DFT results

| crystal | case | theory | remark | avg. ICOHP (In–P back bonds, intact), before modification, surface In binding 1 added O [eV] | final-state average ICOHP of the unbroken back bonds to P of surface In atoms having 1 added O neighbors [eV] |
|---|---|---|---|---|---|
| O/InP(110) with 16.3 O atoms nm⁻² adsorbed on the originally clean surface | 1.47 nm² surface cell | r²SCAN+rVV10 | a rebuilt layer, which a real surface needn't reach; from a provisional projection | -4.35 | -4.56 |